With r²SCAN, we obtain for CaPbSn (R3m) a heat of formation of -0.48 eV/atom.